First-principles data

At the DFT-PBEsol level, the [010]-oriented step edge on the (100) face of cubic Pt (Fm-3m) (unreconstructed, one layer high, from the vicinal (401) surface with terraces 7.8 Å wide) shows a decrease in step formation energy per step period upon structural relaxation of 282 meV, a total coordination deficit per step period relative to the terraces (r_cut = 3.32 Å) of 2, a period along the step edge of 3.92 Å and a height difference between adjacent terraces of 1.96 Å.